First-principles data

DFT (PBEsol) predicts that Si substituting for Al at the Σ9 (221)[1-10] symmetric tilt grain boundary in CsCl-type RuAl (one solute atom per 0.80 nm²) (remark: not checked against measurements) has a segregation energy from a substitutional site in bulk RuAl (negative if bound) (most stable site) of -0.30 eV.

r2SCAN meta-GGA gives Cl substituting for Al at the metastable form of the coincidence interface of RuAl(110) with O-terminated α-quartz SiO2(0001) (substituting for Al 0.6 Å from the interface plane, one solute atom per 1.26 nm², matched at 10:6 surface cells, rotated by 0°, SiO2 strained by 1.1% and -1%) (remark: not checked against measurements; an idealized interface, with no sites tried inside the SiO2; the partner has distorted; the clean interface may be only metastable; may not be fully relaxed; the host has moments that may be an artifact; the interface was relaxed in a higher electronic state; the solute relaxes over 1 Å off that site) a segregation energy from a substitutional site in bulk RuAl (negative if bound) of -4.30 eV.

r2SCAN meta-GGA predicts that S substituting for Ru at the coincidence interface of RuAl(110) with Ti-terminated TiN(111) (one solute per 1.64 nm² of interface, lattice-matched at 13:21 surface cells with a 11.3° twist, mismatch strain of 1.7% and -1.2% taken up by TiN) (remark: not checked against measurements; an idealized interface, with no sites tried inside the TiN) has a segregation energy from a substitutional site in bulk RuAl (negative if bound) (most stable site) of -1.36 eV.